Calculated properties

[HSE] K₂CeTeO₆ (Fm3̄m): calculated minimum direct energy gap = 3.51 eV, calculated band gap in the presence of spin-orbit coupling = 3.30 eV, calculated Eg^dir (with SOC) = 3.41 eV